Calculated properties

When the (11$\bar{2}$0) facet of hexagonal RhCo in P$\bar{6}$m2 (thickness t = 5.2 Å) is calculated with LDA, the WF is 4.61 eV.